compound  system  theory  remark  segregation energy from its most stable site in bulk Ru (negative if bound) [eV]
C interstitial at the asymmetric 86° (8 9̄ 1 5)/(4 3̄ 1̄ 1̄5) grain boundary in hcp Ru  84 sites prescreened with a machine-learned potential, this one at rank 53 from the most stable, 0.97 solute atoms per square nanometre  r²SCAN  not checked against measurements  -0.37